DFT results

Formula	Space group	Case	expt.	Functional	Remark	Result
non-crystalline In–Ga–Zn oxide with [In]:[Ga]:[Zn] = 2:2:1	-	O atom (bonded to 2 In, 1 Ga and 1 Zn at 1.85 to 2.35 Å), pristine, quenched model 3	-	LAK on r2SCAN geometries	such values missed their lab check; a learned potential made the glass	oxygen-17 quadrupolar coupling C_Q -1.75 MHz
interstitial O at the (101) twin boundary in NiSi with the MnP structure	-	preferred segregation site, areal solute density 1/1.01 nm⁻²	-	r2SCAN	-	shortest O-Si distance from the solute 1.74 Å; shortest O-Ni distance from the solute 2.00 Å; net atomic charge of the O solute (Bader) -1.61 e; Voronoi volume V$_V$ of solute O 11.6 Å^3
pristine TiN(100)	-	reaction Ru(dmbd)(CO)3 → Ru(dmbd)(CO)2* + CO* (Ru(dmbd)(CO)3 = tricarbonyl(2,3-dimethylbutadiene)ruthenium) at a full inhibitor layer of acetic acid (bound by AcOH → C2H3O2* + ½ H2; 5.6 per nm²), lateral cell area 1.78 nm², under 10 Pa of gas	-	transition-state theory on optB88-vdW//r2SCAN+rVV10	not checked against measurements; from a constrained structure, not a true saddle; with estimated vibrations	log10 of the reaction probability at 250 °C -34.0
clean Ru(0001)	-	band of the Mo-O stretch of O bonded to Mo and Ru (one mode per cell) at the reacting site after the step MoO2Cl2 → MoOCl2* + O*, slab model with a cell area of 1.0 nm²	-	PBEsol	such values missed their lab check in r2SCAN+rVV10; the product may have lower forms	harmonic frequency 787 1/cm
surface reaction cyclo[CH$_2$CH$_2$CHCHCH](ads) → CpH(ads) + H(ads) on Rh(211)	-	-	-	harmonic transition-state theory on r2SCAN+rVV10//rev-vdW-DF2	the same calculation in rev-vdW-DF2 missed its lab check on barriers; the slab's lower magnetic state isn't used	log10 of the rate constant of the forward reaction in s⁻¹ at 200 °C 11.4; log10 of the rate constant of the forward reaction in s⁻¹ at 300 °C 11.5; log10 of the rate constant of the forward reaction in s⁻¹ at 400 °C 11.6; log10 k$_b$ (s⁻¹ per site, unit coverages) at 300 °C 6.6
solid Pb(C9H10NS2)2 (C9H10NS2 has SMILES CN(Cc1ccccc1)C(=S)[S-])	-	molecular crystal, space group P2/c, Z = 2 in the primitive cell	-	PBE0-D4//rev-vdW-DF2	the same calculation in rev-vdW-DF2 missed its lab check on differences between like compounds	static energy of sublimation ΔE$_{sub}$, phonons and molecular vibrations excluded 207.3 kJ/mol; Δ$_{sub}$H at 298 K (approximated by static Δ$_{sub}$E − 2RT) 202.4 kJ/mol; change in D4 dispersion energy on sublimation (static, gas minus crystal) 199.7 kJ/mol
α-quartz SiO$_2$	P3$_2$21	Fe$_{Si}$, charge -1, spin 5/2, about C2 symmetry, nucleus: Si with 4 O at 1.58 to 1.63 Å, 3.15 Å from the atom with the most spin, mean of 2 alike	-	HSE06	-	Voronoi spin population of the atom 0.014 electrons; atomic s spin population ρ$_s$ (PAW sphere) 0.003 electrons; p-orbital spin population in the atom's PAW sphere 0.006 electrons; d-orbital spin population in the atom's PAW sphere 0.005 electrons
gas-phase dissociative electron attachment e⁻ + TaCl5(PMe3) → TaCl5⁻ + PMe3	-	-	-	B2GP-PLYP-D3(BJ)//ωB97X-D3(BJ)	not checked against measurements	thermochemical reaction threshold ΔE(0 K) -0.87 eV
low-density amorphous InGaZnO$_4$ (5.24 g/cm³)	-	O atom (bonded to 1 In and 2 Ga; 2.78 Å from the defect) at an O vacancy holding two H (charge +2; as one H on metal and a hydroxyl; the missing O was bonded to 2 Ga and 1 Zn; nearest metals Ga at 1.8 Å, Zn at 2.0 Å, Ga at 2.7 Å, Zn at 3.1 Å and Zn at 3.6 Å)	-	r2SCAN	such values missed their lab check; a learned potential made the glass	oxygen-17 quadrupolar coupling C_Q 5.05 MHz; quadrupolar asymmetry 0.39
SiClOC(CH$_3$)(CHC(CH$_3$)(O))* → SiOC(CH$_3$)(CHC(CH$_3$)(O))* + Cl* on the Si-terminated PtSi(011) surface (b < a < c)	-	-	-	RPBE//rev-vdW-DF2	not checked against measurements	reaction energy for separately adsorbed reactants and products -0.02 eV
substrate-free ZrO$_2$ film with a thickness of 2 cation layers, cut parallel to the (001) plane of the polar Pca21 crystal	-	P$_s$ along c, 1 × (OH⁻ on the + face, H⁺ on the − face) adsorbed per cell of area 27 Å²	-	HSE06 on r2SCAN+rVV10 geometries	not checked against measurements; it may have no barrier to the lower form; only metastable	surface energy γ (mean of both faces, relative to the crystal and free H2O at 0 K) 1.05 J/m2; energy with respect to the bulk monoclinic (P21/c) phase and isolated H$_2$O at 0 K 933.7 meV per cation
V_O defect in amorphous In-Ga-Zn oxide, In/Ga/Zn = 1/2/1	-	sample #5, 171 atoms	-	HISS + transition-state theory with r2SCAN prefactors	a learned potential made the glass; not checked against measurements; corrected for the glass's own relaxation	activation energy of the defect diffusion coefficient, charge +2, 100–400 °C 1.80 eV; log10 of the pre-exponential factor of the diffusion coefficient in cm²/s, q = +2, from 100 to 400 °C -0.8
aqueous [Cr(OH)(H2O)5]²⁺	-	octahedral, quartet	-	ωB97M-V/SMD//B3LYP-D4 with no outer waters	-	bond order between chromium and coordinated OH⁻ from Wiberg analysis 0.72; smallest Cr–O(water) Wiberg bond index (WBI) 0.25; greatest Cr–O$_w$ Wiberg index among the water ligands 0.33
ML MoS$_2$	-	recoil ejection of S from the surface, sulfur at the very top of the slab, attached through 3 S–Mo bonds, recoiling perpendicularly outward, 0 K, 1.40 nm² cell	-	r2SCAN+rVV10 on r2SCAN geometries	not checked against measurements	E$_{removal}$ (neutral S to infinite separation, unrelaxed) 6.25 eV
pristine AlN(10$\bar{1}$0) surface	-	etch step *AlCl2 + Cl2(g) → *AlCl2-Cl + Cl (on 1 Al and 1 N) (Cl2 splitting its Cl-Cl bond; once the site has reacted with 2 Cl2), in-plane supercell area: 0.93 nm2	-	r2SCAN+rVV10	not checked against measurements; a barrierless path may exist; a higher saddle may lie on the way; a lower path may exist; other bonds change too; the product is barely a minimum; the product isn't quite the equation's; the saddle covers only a later part of the step; the saddle covers only part of the step	E$_a$,rev 0.00 eV
gas-phase ion-pair dissociation e⁻ + CCl$_2$I$_2$ → CClI$_2$⁺ + Cl⁻ + e⁻	-	-	-	r2SCAN-D4//ωB97X-D3(BJ)	not checked against measurements	thermochemical reaction threshold ΔE(0 K) 6.66 eV
zinc-blende BP	-	Ta$_{B}$	-	DD-RSH-CAM	a charge may not be stable; unreliable, as a larger cell changes the relaxation energy greatly	average phonon energy for electron capture in charge state +1 26 meV
non-crystalline In–Ga–Zn oxide with [In]:[Ga]:[Zn] = 2:1:2	-	O atom (bonded to 2 In and 2 Zn; 2.88 Å from the defect) at an O vacancy holding one H (charge +1; as H on metal; the missing O was bonded to 3 In and 1 Ga; nearest metals Ga at 1.8 Å, In at 2.4 Å, In at 2.5 Å, In at 2.5 Å and Ga at 3.6 Å)	-	r2SCAN	such values missed their lab check; a learned potential made the glass	oxygen-17 quadrupolar coupling C_Q -1.92 MHz; quadrupolar asymmetry 0.74
the first transition state in the aqueous cleavage of the Si-Si bond of SiH2(OH)-SiH3 (a cluster model of silicon) by OH⁻	-	3 further explicit waters, etchant at 1 mol/L, associative path; at this point: Si-O forms	-	ωB97M-V/SMD//B3LYP-D4	-	Wiberg bond order (WBO) of the silicon–silicon bond to the leaving group 0.96; IAO charge on the central Si atom 0.88 e; net atomic charge of the leaving Si from IAO population analysis 0.34 e; Wiberg bond index of the forming Si–O bond 0.10
pristine W(110) compared with an amorphous Si$_3$N$_4$ surface carrying 4.3 NH$_2$ and 4.3 NH groups per nm²	-	initial uptake of MoCl5 after the inhibitor 1,3-dimethylimidazol-2-ylidene (100 Pa; a layer with a one-molecule gap in each cell wherever it stays), precursor pressure of 10 Pa	-	transition-state theory on optB88-vdW//r2SCAN+rVV10 (no better than guessing on published processes)	r2SCAN+rVV10 missed its lab check on sticking probabilities; first steps on ideal surfaces, not a film's selectivity; one patch of a glass that a learned potential made; the slab has a lower form; this approach missed its lab check on selectivity; uptake on Si3N4 may be too high; uptake on W(110) may be too high	log10 of the uptake selectivity for W(110) over Si$_3$N$_4$ (ratio of rates) at 250 °C 0.0; log10 of the uptake selectivity for W(110) over Si$_3$N$_4$ (ratio of rates) at 400 °C 0.0; log10 of the uptake selectivity for W(110) over Si$_3$N$_4$ (ratio of rates) at 550 °C 0.4
HfO$_2$:Ce (Pca2₁, Ce on 6.25% of cation sites)	-	single-domain (001) epitaxial film at +1% in-plane biaxial strain, single Hf$_{30}$Ce$_2$O$_{64}$ SQS, 1 ∥ long axis, 3 ∥ polarization defined relative to the fluorite phase	-	r2SCAN+rVV10	not checked against measurements	stiffness tensor element c$_{44}$ 93 GPa; stiffness tensor element c$_{55}$ 85 GPa; stiffness tensor element c$_{66}$ 123 GPa
D022 TaAl$_3$	I4/mmm	Strukturbericht D0_22	-	r2SCAN+SOC	not checked against measurements	squared Drude plasma frequency (ħω_p)² along a 2.39 eV²; squared Drude plasma frequency (ħω_p)² along c 1.79 eV²
h-BN	-	H$_{i}$, at the measured lattice, charge +1, C3v symmetry, local vibrational mode: the only one, mainly a stretch of N-H	-	r2SCAN	-	H→D isotope shift of the defect's harmonic vibrational frequency -862.0 1/cm; H/D wavenumber ratio in the harmonic approximation on deuteration of the defect 1.373; harmonic ¹⁴N → ¹⁵N isotope shift for an N atom 1.04 Å from the defect H atom -6.1 1/cm
a Si dangling bond (backed by two Ge and one Si) with B in place of the Si near the interface of HfO2/SiO2 on Si0.75Ge0.25(001) strained to Si	-	0.6 Å into the Si0.75Ge0.25 from interface 4, the lower (001) face of Si0.75Ge0.25 against SiO2	-	r2SCAN	one site in one model; the same calculation in HSE06 missed its lab check	trap energy E$_T$ − E$_V$ for the 0/-1 transition, with respect to the Si$_{0.75}$Ge$_{0.25}$ valence band 0.33 eV
GaN	-	Ti$_{i}$, minimum-energy configuration at every charge state	-	HSE06	not checked against measurements	ΔV$_{rel}$ (q = +3, E$_F$ = E$_V$) 16.4 Å^3; relaxation volume at charge +3, Fermi level at the bottom of the conduction band 34.7 Å^3; strain derivative of the defect formation energy, dE_f/dε, for biaxial tension in the (001) plane, q = +3, E$_F$ at the VBM -399 meV/%; dE^f/dε under [100] uniaxial tension, charge state +3, E$_F$ = E$_V$ -135 meV/%
diamond cubic Si	Fd-3m	interstitial Fe, charge 0, spin 1, about Td symmetry, nucleus: Fe with 10 Si at 2.39 to 2.74 Å, part of the defect and with the most spin	-	HSE06	transition-metal guests' couplings missed their lab check; the orbital term is left out, and may be large	⁵⁷Fe Fermi contact coupling -21.3 MHz; iron-57 axial hyperfine constant (A∥ − A$_{iso}$)/2 0.00 MHz
otherwise uncovered germanium (001) surface with 2×1 periodicity	-	reaction GeH2* → Ge* + H2(g) (elimination from an adsorbed fragment; the group's H leaves with one of its own H atoms) bridging the two atoms of one dimer (Ge and Ge), 2.56 nm² simulation cell	-	rev-vdW-DF2//r2SCAN+rVV10	not checked against measurements; the surface rearranged as it relaxed	ΔE$_{rxn}$ (separated products) 0.23 eV; reaction energy with products still adsorbed 0.18 eV; energy cost of desorbing the gaseous product from the surface 0.05 eV
SiH$_4$ on Cl-precovered Mo(110) (8.9 Cl/nm²)	-	periodic surface cell of 1.12 square nanometres	-	rev-vdW-DF2	this method missed its lab check on clean surfaces; an adsorbed state may be short-lived; it may split as it lands	adsorption energy, with more negative values meaning stronger binding -0.18 eV
non-crystalline In–Ga–Zn oxide with [In]:[Ga]:[Zn] = 1:1:2	-	O atom (bonded to 2 In and 2 Zn; 3.97 Å from the defect) at an O vacancy (charge 0; the missing O was bonded to 2 Ga and 1 Zn; nearest metals Ga at 1.4 Å, Ga at 1.4 Å, Zn at 2.1 Å, In at 3.1 Å and Zn at 3.2 Å)	-	HSE06 on r2SCAN geometries	such values missed their lab check; a learned potential made the glass	oxygen-17 quadrupolar coupling C_Q -2.03 MHz
4H-SiC	-	S$_{C}$, minimum-energy configuration at every charge state	SiC (4H, P63mc): defect level below the conduction band 410 meV (for S, donor, deeper level, assigned to cubic site, Hall effect)	DD-r2SCAN	not checked against measurements	charge-state transition level (0/+) referenced to the VBM 2.92 eV; pressure coefficient of ε(+1/0) − E$_V$ 6 meV/GPa; pressure dependence of the (+1/0) level depth below E$_C$, d(E$_C$ − E$_T$)/dP -3 meV/GPa
hydroxylated m-HfO$_2$($\bar{1}$11) with 2.3 terminal and 2.3 bridging OH groups per nm²	-	band of the bend of OH bonded to two Hf (mixed with the Hf-O stretch of OH bonded to two Hf; the 5th highest in wavenumber of 5 such; one mode per cell) at the reacting site after the step (O)2HfCl2* + H2O → (O)2HfCl(OH)* + HCl (earlier: HfCl4 binds at O-H and loses Cl as HCl, then the grafted group loses Cl as HCl to another O-H), slab model with a cell area of 1.3 nm²	-	PBEsol	not checked against measurements; the product may have lower forms	IR intensity per cell with the field normal to the surface 13 km/mol
reaction between adsorbed SiH$_4$ and one fluorine adatom giving surface-bound SiH$_3$ and HF on the Si-terminated (011) face of MnP-structured RhSi (axes chosen so that b < a < c)	-	-	-	optB88-vdW//rev-vdW-DF2	the same calculation in rev-vdW-DF2 missed its lab check; only an estimate, as no saddle converged	transition-state energy relative to the separately adsorbed reactants 1.06 eV